DFT results

We ran PBE+D3(BJ) on nickel phosphorus trisulfide [C2/m, No. 12] (-1% isotropic strain within the (001) plane) and found that its volume is 17.4 Å3/atom.
When cadmium indium selenide [Aem2, No. 39] (fixed ZnIn2Se4 cell) is calculated with DFT (PBE), the average electron effective mass is 0.09 m0. In the lab, unstrained CdIn2Se4 (phase not stated) shows an electron mass of 0.15 m_e.
When ordered Hf0.5Ti0.5VO4 [Cmm2, No. 35] (+2% isotropic strain within the (010) plane) is calculated with PET-OMat-S (machine-learned potential), the strain-induced change in total energy is 14.21 meV/atom and the mean biaxial stress (tension positive) is 9.939 GPa.
We ran PBE+D3(BJ) on Al2Se2Te [R3m, No. 160] (remark: doubtful) and found that its c lattice constant is 28.25 Å.